Calculations on AmIBr [Pnma] with r2SCAN+rVV10 yield a VBM offset between the two spin channels of 2.45 eV and a fully spin-polarised energy range at the bottom of the conduction band of 0.49 eV.